DFT results

Compound  Space group  Case  Functional  Mean density of states in a window of roughly ±0.4 eV centred on EF [states/eV per atom]
SrAg2GaSn  I4mm, tetragonal  neutral Ga on the Ag site (Ga_{Ag}), 25-atom supercell  vdW-DF-C09  0.387
Co2Al5  P63/mmc, hexagonal  Co-site Sn (Sn_{Co}) (12-fold site), sublattice concentration 1/8  DFT-HSE06  0.281